Q: What does r2SCAN give for the (100) surface of MgVGe in P4/nmm (5.7 Å film) (remark: doubtful)?
A: The net magnetic moment is 0.32 μB per atom.